{"formula": "monoclinic Hf4Ti2PdSb", "sg": "Pm", "xc": "LAK", "remark": "doubtful: it includes the strain energy of another functional's geometry", "enthalpy of formation [eV/atom]": -0.19}